Simulation summary

CdI2-type H2ZnO2 was studied in revPBE+D3(BJ), where its calculated lowest direct band-gap energy E_dir equals 2.991 eV.

A freestanding sheet of MoPBr (P63mc) (1L nanosheet) was studied in HSE03 (remark: doubtful: the step to a band edge, which was taken from another method's bands, may not hold here), where its calculated lowest direct band-gap energy E_dir equals 0.707 eV.

Within PBE0@PBE, a sheet of Janus SnSSe (P3m1) (2 layers) is found to have a calculated lowest direct band-gap energy E_dir of 2.567 eV.

Within HSE06@PBE, Sr2SeS(110) (P4/mmm) (15.5 Å thick film) is found to have a calculated lowest direct band-gap energy E_dir of 3.390 eV.